DFT results

| Compound | Theory | Remark | Hopping diffusion barrier in the easiest direction [eV] |
|---|---|---|---|
| isolated Ru adatom on single-layer WS2 | PBEsol | the same calculation in r2SCAN+rVV10 missed its lab check on barriers | 1.240 |
| single Co adatom on 3% biaxially tensile-strained Mo(110) | RPBE | not checked against measurements; functionals disagree on its spin | 0.431 |